Computed values

clean Cu(111) surface, intact adsorbed SiMe3(OMe), coverage 1.14 per nm²; r2SCAN on r2SCAN+rVV10 geometries; work function of the adsorbate-covered surface: 3.74 eV
bare (110) face of RuAl, reacted hexafluorobutadiene (split into 3 × F (on Al and Ru) and C4F3 (on Al and Ru)), coverage 1.00 per nm²; r2SCAN on r2SCAN+rVV10 geometries (remark: other products may be lower); work function of the adsorbate-covered surface: 5.19 eV